Calculated properties

crystal & case & method & remark & ΔE_seg for the most stable segregation site, bulk Cu substitutional reference (negative = attractive) [eV] \\
\hline
Ni at the Σ7 (321)[-111] symmetric tilt grain boundary in fcc Cu & one solute atom per 0.96 nm² & r2SCAN meta-GGA & this method missed its lab check & 0.01 \\